Calculated properties

- transition state in the aqueous cleavage of the Ge-Ge bond of Ge(GeH3)(OH)2-GeH3 (a cluster model of germanium) by water, 1 further explicit water, in pure water, direct path with no adduct; at this point: Ge-O forms, Ge-Ge breaks and H transfer: B3LYP-D4/C-PCM distance between the central Ge and the leaving Ge 3.323 Å, magnitude of the imaginary frequency ν‡ 103 cm^-1, length of the forming Ge–O bond 1.947 Å, angle between the forming bond and the leaving-group bond 73 deg
- bare CoSi2(111), ending in a Si-Co-Si trilayer, ordered monolayer of the thiol C8H18S (R-SH → RS* + ½ H2, R = octyl), Γ = 4.1 molecules nm⁻², 2/cell: BEEF-vdW on rev-vdW-DF2 geometries (remark: this kind of calculation missed its lab check; such changes were mostly too negative) coating-induced work function change -1.74 eV
- Si(100)-(2×1), with one Cl on each dimer atom, surface Si atom (bonded to Cl and 2 Si, and to F of the adsorbate; 1.9 Å below the adsorbate-free surface's top heavy atom; one of 2 alike) beside reacted SF4 (split into F2S (with no bond to the surface) and 2 × F (on Si)), coverage 0.85 per nm²: r2SCAN ΔSCF on r2SCAN+rVV10 geometries (remark: its lab check passed, but had no case like this; other products may be lower) E$_B$(Si 2p3/2) (adsorbate-free surface E$_{vac}$ = 0, calibrated to one experimental line) 106.94 eV, E$_B$(Si 2p3/2) − E$_B$(substrate Si 2p3/2) 2.02 eV, initial-state term of ΔE$_B$(Si 2p3/2) relative to the substrate line 1.35 eV, relaxation contribution to the Si 2p3/2 chemical shift with respect to the substrate peak 0.67 eV
- borophosphosilicate glass with three B and two P to 14 Si (modelled as Si28B6P4O75), reaction P-O + HCl → P-Cl + H-O of one molecule with one P-O bond, at one 1.56 Å bond picked as typical, with the attacked P bonded to 4 O, and the leaving O to 1 P and 1 Si at an angle of 138° to the bond: PBE0-D3(BJ) on r2SCAN+rVV10 geometries (remark: the same calculation in r2SCAN+rVV10 missed its lab check on reaction energies; the glass is a bond-switching model) ΔE$_r$ with respect to the isolated gas molecule and the empty glass host (exothermic if < 0) 0.62 eV
- NbSi$_2$ (P6$_2$22), Mg-on-Si substitution (MgSi), rich limits from the elemental reference phases or the onset of spontaneous vacancy formation, neglecting secondary compound phases: PBEsol on r2SCAN geometries (remark: not checked against measurements) dissolution energy of Mg from bulk Mg (Nb-rich) 0.65 eV, dissolution energy of Mg from bulk Mg (Si-rich) 1.64 eV
- bare Ge(100)-p(2×2), buckled-dimer reconstruction, reaction Sn(NMe2)4 → Sn(NMe2)3* + NMe2* (dissociative adsorption), 1.28 nm² surface cell: HSE06-D3(BJ)//r2SCAN+rVV10 (remark: not checked against measurements) energy of the product relative to the separated reactants -3.92 eV, energy of reaction from isolated reactants to product, at the best site identified -4.27 eV
- surface formed by adsorbing 0.9 N per nm² on clean NiSi(010) (Miller indices in the Pnma cell whose shortest axis is b), 1.13 nm² surface cell: r2SCAN+rVV10 (remark: a rebuilt layer, which a real surface needn't reach; the starting surface has a lower form) N$_{broken}$ (back bonds, per cell) 7
- reaction Si$_3$H$_8$* → SiH$_3$SiH$_2$SiH$_2$* + H* on Si-terminated NiSi$_2$(111) precovered with 7.8 CO per nm², surface cell area 1.15 nm²: rev-vdW-DF2 (remark: this method missed its lab check on clean surfaces' barriers; the layer has a lower arrangement that the search missed; the surface itself rearranges; counts from the reactant's rearranged layer; the top may be too high, as its layer is in a higher form than the reactant's; the layer is metastable; any barrier to entering the layer is left out) saddle-point energy with respect to the gaseous reactant 0.14 eV
- a-InGaZnO$_4$ (cooling rate 3 K/ps), Ga atom (neighbours O at 1.82, 1.83, 1.88 and 1.96 Å; nearest metal Zn at 2.91 Å; 2.09 Å from the defect) at an O vacancy (charge +2; the missing O was bonded to 2 In and 1 Ga; nearest metals In at 2.0 Å, Ga at 2.1 Å, Ga at 2.5 Å, In at 2.7 Å and Ga at 3.3 Å): r2SCAN (remark: not checked against measurements; a learned potential made the glass; without the cell's charged background, about 0.2 eV higher per unit of positive charge; with the core hole its sign may differ) ΔE$_B$(Ga 1s, initial state) with respect to the pristine-film Ga average 0.21 eV, initial-state contribution to the Ga 1s binding energy shift, referenced to the same atom with no defect present 0.30 eV
- Re diffusion along the (10$\bar{1}$2)[1$\bar{2}$10] symmetric tilt grain boundary in hcp Ru: PBEsol (remark: the same calculation in r2SCAN missed its lab check) Q = E$_f$ + E$_m$ along [1$\bar{2}$10] (E$_f$ = 0 if no defect must form) 4.05 eV, Q = E$_f$ + E$_m$ along [10$\bar{1}$$\bar{1}$] (E$_f$ = 0 if no defect must form) 4.48 eV, activation energy in the easiest direction minus the bulk value -1.55 eV, ΔQ + E$_{seg}$ for the direction of lowest activation energy, with ΔQ = Q$_{gb}$ − Q$_{bulk}$ -1.60 eV
- wurtzite GaN, Fe-on-Ga substitution next to a Si-on-Ga substitution (FeGa–SiGa), charge 0, C1 symmetry, local vibrational mode: the 5th highest of 8, mostly of atoms other than the defect's Si, in a phonon gap: r2SCAN mode kinetic energy fraction on N at 1.74 Å from the defect's Si 0.56, fractional contribution to the mode's kinetic energy from the largest contributor of 3 nitrogen atoms 1.79 Å from the defect's silicon 0.08, kinetic energy fraction of the mode localized on a N atom near the defect 0.07, KE(N)/KE(mode) for N at 1.79 Å from defect Si (2nd highest ratio of 3 such atoms) 0.06, mode kinetic energy fraction on N at 1.79 Å from the defect Si atom (3rd highest value among 3 such neighbors) 0.05, KE(defect Si)/KE(mode) 0.04
- isolated Cu adatom at the B-type step (triangular microfacet) on Zr(0001): PBEsol energy at the lower step edge relative to the terrace -0.453 eV
- hydroxylated α-cristobalite SiO$_2$(101) (single silanols, 4.9 OH/nm²), reaction O-SiH2(NHtBu)* + iPrOH → O-SiH2(OiPr)* + tBuNH2 (co-reactant's ligand exchange; following O-H* + SiH2(NHtBu)2 → O-SiH2(NHtBu)* + tBuNH2; the grafted Si is bonded to one O of the surface), 1.63 nm² supercell: transition-state theory on RPBE//r2SCAN+rVV10 (remark: r2SCAN+rVV10 missed its lab check on barriers; a higher saddle may lie on the way) base-10 logarithm of the forward reaction rate constant (s⁻¹) from the adsorbed complex at 100 °C -2.1, base-10 logarithm of the forward reaction rate constant (s⁻¹) from the adsorbed complex at 200 °C 0.9, base-10 logarithm of the forward reaction rate constant (s⁻¹) from the adsorbed complex at 300 °C 2.8, base-10 logarithm of the forward reaction rate constant (s⁻¹) from the adsorbed complex at 400 °C 4.1
- splitting of SiH$_2$(OH)-GeH$_3$ (model cluster for SiGe) at its Si–Ge bond by the OH⁻ anion together with the N(CH$_3$)$_4$⁺ cation in aqueous medium, associative reaction path, 1 M etchant as a preformed complex, 3 added explicit waters: ωB97M-V/C-PCM//B3LYP-D4 (remark: this method missed its lab check; ωB97M-V's barriers for Ge and SiGe are far above those from measured etch rates) overall free-energy barrier ΔG‡ (25 °C, largest climb from the reactants or any earlier minimum) 53.4 kJ mol⁻¹, log10(k$_{Eyring}$/s⁻¹) per bond at 25 °C with 1 mol/L pre-associated etchant 3.4
- Ge-O bond cleavage of Ge(OH)$_3$-OH by aqueous OH⁻, 3 additional explicit water molecules, 1 M etchant, associative mechanism: ωB97M-V/SMD//B3LYP-D4 (remark: this method missed its lab check) relative Gibbs energy of the pre-reactive complex (25 °C, separated reactants as zero) -5.3 kJ mol⁻¹, ΔG‡(TS1) vs. separated reactants (Ge–O formation + H transfer, 25 °C) 25.4 kJ mol⁻¹, ΔG(INT) vs. separated reactants (adduct, 25 °C) -15.8 kJ mol⁻¹, ΔG(TS2, Ge–O cleavage + 2 H transfers) vs. separated reactants at 25 °C 27.6 kJ mol⁻¹, relative Gibbs energy of the post-reaction complex (25 °C, separated reactants as zero) -4.6 kJ mol⁻¹
- amorphous oxide with a metal composition of In:Ga:Zn = 1:4:1, H atom (neighbours Ga at 1.59 Å (which has 3 O), Ga at 2.14 Å (2 O); nearest O at 2.64 and 2.88 Å) at an O vacancy holding one H (charge -1; as H on metal; the missing O was bonded to 3 Ga; nearest metals Ga at 1.5 Å, Ga at 2.1 Å, Ga at 2.4 Å, Ga at 3.7 Å and Ga at 3.8 Å): LAK on r2SCAN geometries (remark: such values missed their lab check, which had only other elements; a learned potential made the glass; metals trap two of the electrons, and in HSE06 such forms are almost never as stable as charge +1) nuclear quadrupole coupling constant C_Q of ²H 0.077 MHz, EFG tensor asymmetry 0.07
- interstitial Sn impurity in hydrogenated silicon carbonitride dielectric (amorphous SiCN:H, [H] = 21 at.%), q = +4, ensemble mean over amorphous models, lowest-energy site in each: r2SCAN (remark: this method missed its lab check; the glass is a bond-switching model; charge or spin leaves the guest in some cells; the guest binds to a flaw of the glass in some cells) nearest-neighbour distance from Sn 2.09 Å
- tetragonal (P42/nmc) Hf0.5Zr0.5O2 with Mg on 6.25% of the cation sites and W on 6.25% of the cation sites, stress-free, one quasi-random Hf14Zr14Mg2W2O64 cell: r2SCAN+rVV10 (remark: this method missed its lab check; the tetragonal cell is distorted, and is tetragonal only on average) average clamped static dielectric constant 42.3, smallest principal component of the clamped static dielectric tensor 19.1, middle principal static relative permittivity at fixed strain 47.1, highest principal component of the static clamped-strain permittivity 60.7
- A-type La$_2$O$_3$, interstitial Mn atom ($\mathrm{Mn_{i}}$): r2SCAN (remark: a lower state may be missing) on-site magnetic moment of Mn in the -1 charge state, integrated over the PAW sphere 2.21 Bohr magnetons, on-site magnetic moment of Mn in the -2 charge state, integrated over the PAW sphere 1.48 Bohr magnetons
- thulium-doped ZrO$_2$ in the polar Pca2_1 phase, Tm on 6.25% of cation sites with compensating V_O on 1.56% of O sites, zero stress, one Zr$_{30}$Tm$_2$O$_{63}$ special quasirandom structure (SQS): LDA (remark: not checked against measurements) lattice constant a 5.218 Å, b-axis length 5.029 Å, unit-cell dimension along the c axis 5.056 Å
- wet-etch step cleaving the Ge-H bond of GeH(SiH$_3$)$_2$-H (SiGe cluster model) with F⁻ and NH$_4$⁺ in water, direct mechanism with no adduct intermediate, 3 additional explicit waters, preformed etchant complex at 1 mol/L: ωB97M-V/SMD//B3LYP-D4 (remark: this method missed its lab check; ωB97M-V's barriers for Ge and SiGe are far above those from measured etch rates) overall free-energy barrier ΔG‡ (25 °C, largest climb from the reactants or any earlier minimum) 147.0 kJ mol⁻¹, log10(k$_{Eyring}$/s⁻¹) per bond at 25 °C with 1 mol/L pre-associated etchant -13.0
- zincblende InP, P antisite on the In site next to a P antisite on the In site (PIn–PIn), ground-state structure at each charge state q: HSE06 algebraically smallest eigenvalue of P$_{ij}$, the elastic dipole tensor, in the -2 charge state with E$_F$ at the valence-band edge (positive if the crystal expands) -10.9 eV, intermediate principal value of the elastic dipole tensor (positive = expansive) for charge state -2, Fermi level at the VBM -6.3 eV, P$_1$ in the -2 charge state for E$_F$ = E$_v$ (elastic dipole principal values ordered P$_1$ ≥ P$_2$ ≥ P$_3$, positive for dilatation of the crystal) 3.1 eV
- Hf$_{0.5}$Zr$_{0.5}$O$_2$ in the tetragonal P42/nmc phase with 3.12% calcium and 3.12% tungsten substitution on the cation sublattice, zero stress, one Hf$_{15}$Zr$_{15}$CaWO$_{64}$ special quasirandom structure (SQS): LDA (remark: not checked against measurements) mean electronic dielectric constant 5.41
- N-covered Ti$_5$Si$_3$(0001) surface with Si/Ti termination (atomic N adlayer), surface cell area 1.44 nm²: rev-vdW-DF2 (remark: not checked against measurements; the surface itself rearranges; the program warned about an electronic state) average formation energy per adsorbate at a coverage of 6.3 nm⁻², relative to gas-phase N$_2$ -2.46 eV, average formation energy per adsorbate at a coverage of 9.0 nm⁻², relative to gas-phase N$_2$ -2.05 eV, average formation energy per adsorbate at a coverage of 12.5 nm⁻², relative to gas-phase N$_2$ -1.82 eV
- reaction Ni(acac)2(g) + CH3OH(g) → Ni(s) + 2 Hacac(g) + HCHO(g), Hacac: acetylacetone (enol), acac: acetylacetonate: optB88-vdW//rev-vdW-DF2 (remark: this method missed its lab check, putting depositions too far uphill) electronic reaction energy ΔE$_r$ 0.78 eV, Gibbs free energy change at 200 °C for gaseous reactants and products each at 1 bar -0.24 eV, Gibbs free energy change at 300 °C for gaseous reactants and products each at 1 bar -0.42 eV, Gibbs free energy change at 400 °C for gaseous reactants and products each at 1 bar -0.59 eV
- a Se vacancy with added NH near the interface of amorphous HfO2 on monolayer WSe2, 1.6 Å into the monolayer WSe2 from interface 1: HISS (remark: one site in one model; the passivant doesn't stay bonded at the defect; not checked against measurements) NH-radical binding energy (bound if >0), q = -2 before and after binding 5.52 eV, binding energy (positive if bound) relative to a free NH radical (Fermi level at the CBM of monolayer WSe2) 5.52 eV
- deposition of MoSi$_2$(s) from Mo(PF$_3$)$_6$(g) and 2 SiH$_2$I$_2$(g), releasing 6 PF$_3$(g) and 4 HI(g): optB88-vdW//rev-vdW-DF2 (remark: this method missed its lab check, putting depositions too far uphill) Gibbs free energy change at 200 °C for gaseous reactants and products each at 1 bar -1.13 eV, Gibbs free energy change at 300 °C for gaseous reactants and products each at 1 bar -2.18 eV, Gibbs free energy change at 400 °C for gaseous reactants and products each at 1 bar -3.21 eV
- bixbyite In$_2$O$_3$, Y-on-In substitution (YIn), at the In site with 6 O neighbors (average distance 2.19 Å), spin moment 1 μB in the +1 charge state and 0 μB in the 0 charge state: HISS (remark: from an extrapolated curve; such barriers missed their lab check, and real ones can be far lower) Marcus barrier for electron capture in charge state +1 0.58 eV
- hydroxyl-terminated α-Al$_2$O$_3$(0001) at a bridging OH coverage of 15.3 nm⁻², O atom (in CH3AlClO3; bonded to O and C; accepting an H bond from O) of the adsorbed product of the step O-AlMeCl* + O3 → O-AlCl(CH2-OOOH)* (earlier: AlMe2Cl monomer binds at O-H and loses Me as CH4), surface coverage 0.73 nm⁻²: HSE06 ΔSCF on r2SCAN+rVV10 geometries (remark: not checked against measurements; the product may have lower forms) O 1s core-level shift with respect to O bound to another O in gaseous O$_3$ -4.15 eV
- Ir(111) + 1/4 ML O (fcc hollows, 2×2), band of the antisymmetric Ru-C stretch of CH bonded to two C and Ru (4 modes per cell) at the reacting site after the step RuCp2 → C10H9Ru* + H* (RuCp2 dissociates at a C-H bond of a ring), cell area 1.0 nm²: rev-vdW-DF2 (remark: the product may have lower forms) average length of the stretching bonds 2.200 Å
- Si$_2$Cl$_6$* on Mo$_3$Si(110) (Si-terminated) with 14.8 F per nm² pre-adsorbed, surface cell area 1.35 nm²: RPBE//rev-vdW-DF2 (remark: the same calculation in rev-vdW-DF2 missed its lab check on clean surfaces; the surface itself rearranges; the layer rearranges into a lower form than its reference; may include a further rebuilding of the surface) ΔE$_{ads}$ (negative for stable adsorption) 0.23 eV
- a-InZnO (In:Zn = 5:1), O atom (bonded to 3 In and 1 Zn; 2.30 Å from the defect) at an O vacancy (charge +2; the missing O was bonded to 3 In and 1 Zn; nearest metals Zn at 2.1 Å, In at 2.4 Å, In at 2.5 Å, In at 2.6 Å and In at 3.1 Å): HSE06 on r2SCAN geometries (remark: such values missed their lab check; a learned potential made the glass) ¹⁷O C_Q 2.59 MHz